DFT-PBEsol run on hexagonal SrCuGe [P6₃/mmc] finished: lattice constant a = 4.139 Å, lattice constant c = 9.205 Å, density = 5.443 g/cm³, mean distance to the nearest neighbour = 2.699 Å
optB88-vdW run on tetragonal HgZn₄S₅ [I4̄] finished: energy of formation = -0.96 eV per atom
r2SCAN+D4 run on rhombohedral tetraarsenic trisulfide [R3̄m] (remark: doubtful: it includes the strain energy of another functional's geometry) finished: energy of formation = -0.08 eV per atom
DFT-r2SCAN run on orthorhombic MgZn₅S₆ [C222], uniaxial strain ε = -3% along [001] finished: volume = 19.9 Å³ per atom
DFT-PBEsol run on monoclinic VAg₅ [P2/m], under an applied pressure of 6 GPa finished: density of states within about 0.4 eV of the Fermi level = 0.614 states/eV per atom, largest spin moment on one atom = 2.455 μB
DFT-r2SCAN run on orthorhombic carbon dioxide [Pbcn], under an applied pressure of 1.5 GPa finished: mean electron mass = 0.71 electron masses
DFT-r2SCAN run on cubic Cs₃NaNb₄O₁₂ [Im3̄m] finished: volume = 13.6 Å³ per atom
DFT-HSE06 run on Fe2PtNiN [P4/mmm], at 15 GPa finished: calculated band gap = 0.00 eV
DFT-r2SCAN run on monoclinic Zr₃W₃C₅ [Cm], biaxially strained by +2% in the (001) plane finished: lattice constant a = 5.636 Å, lattice constant b = 9.745 Å, lattice constant c = 5.506 Å, density = 10.36 g/cm³, mean distance to the nearest neighbour = 2.126 Å, shortest distance from C to its first shell of neighbours = 2.042 Å
SevenNet-0 (machine-learned potential) run on orthorhombic Sc₂Al₂B₃N₇ [Imm2] (remark: without LO-TO splitting) finished: top optical phonon = 948 cm⁻¹
r2SCAN+D3(BJ) run on rhombohedral TiPt₂S₆ [R3̄], under an applied pressure of 1.5 GPa finished: calculated smallest direct gap = 1.034 eV
DFT-r2SCAN run on trigonal Sn₃Ge₂Si₇ [P3m1], biaxially strained by +1% in the (112̄0) plane finished: calculated smallest direct gap = 0.242 eV
DFT (LDA) run on LaBiCu2O4 [P-3m1] finished: volume = 17.0 Å³ per atom
PET-OMat-S (machine-learned potential) run on Hf2Co2Cu [P4/mbm] finished: lowest optical phonon at the zone centre (negative if imaginary) = 52.85 cm⁻¹
r2SCAN+D4 run on monoclinic BaSr₂O₃ [C2/m] finished: volume = 18.4 Å³ per atom
DFT-PBEsol run on MnAl6Ge2 [P-62m] finished: density of states within about 0.2 eV of the Fermi level = 0.386 states/eV per atom